Computed values

compound & symmetry & method & energy of formation [eV per atom] \\
\hline
KAl$_2$SbO$_6$ & I4/mmm & DFT-r2SCAN & -2.23 \\
MgGe$_2$Bi$_2$ & I4/mmm & r2SCAN+rVV10 & 0.20 \\
AsSe$_2$ & P2$_1$ & r2SCAN+rVV10 & -0.09 \\
FeGeS2 & C222 & r2SCAN+rVV10 & -0.40 \\